Simulation summary

Within r2SCAN+rVV10, orthorhombic La4AsTe3 (Cmmm) is found to have a mean interband ε2 from 800 to 2500 nm of 10.
Pd2PtCd (Cmmm) was studied in r2SCAN, where its mean interband ε2 from 800 to 2500 nm equals 38.